Simulation summary

At the r2SCAN + spin-orbit coupling level, hole carriers in tungsten(VI) oxide (WO3) (space group P6_3/mcm) shows a thermoelectric power (TEP) at 600 K with doping of 1e+18 per cubic centimetre of 782 μV K⁻¹, a thermoelectric power (TEP) at 600 K with doping of 1e+19 per cubic centimetre of 584 μV K⁻¹, a thermoelectric power (TEP) at 600 K with doping of 1e+20 per cubic centimetre of 385 μV K⁻¹ and a thermoelectric power (TEP) at 600 K with doping of 1e+21 per cubic centimetre of 187 μV K⁻¹.
According to HSE06 + spin-orbit coupling, hole carriers in AlNb3(PO4)6 (space group R3) (remark: The holes are so heavy that they may hop rather than move in bands, which the calculation assumes) has a thermoelectric power (TEP) at 600 K with doping of 1e+18 per cubic centimetre of 795 μV K⁻¹, a thermoelectric power (TEP) at 600 K with doping of 1e+19 per cubic centimetre of 596 μV K⁻¹, a thermoelectric power (TEP) at 600 K with doping of 1e+20 per cubic centimetre of 398 μV K⁻¹ and a thermoelectric power (TEP) at 600 K with doping of 1e+21 per cubic centimetre of 201 μV K⁻¹.